Computed values

Calculations on ZrPdNiAl (F-43m) with PBEsol yield a density of states within about 0.2 eV of the Fermi level of 0.743 states/eV per atom and a mean Fermi velocity of 3.655 10⁵ m/s.
Calculations on Sn3GeO8 (Immm) with optB88-vdW yield a computed band gap of 0.50 eV.